First-principles data

| Compound | System | Method | Remark | Shortest manganese-silicon distance [Å] | Shortest manganese-titanium distance [Å] | Mn solute Bader net charge [e] | Solute-induced expansion normal to the boundary (relative to the clean boundary) [Å] |
|---|---|---|---|---|---|---|---|
| Mn-for-Si substitution at the (113) twin boundary of C54-TiSi2 | 1.4 solute atoms per square nanometre, a-axis shortest, c-axis longest | r2SCAN | the solute changed the boundary's structure | 2.27 | 2.46 | -0.52 | -0.06 |